Simulation summary

At the r2SCAN level, the (110) surface of NiAu4Zn3 [P4/mmm] (4.4 Å film) (remark: doubtful) shows a density of states within about 0.2 eV of the Fermi energy of 0.461 states/eV per atom.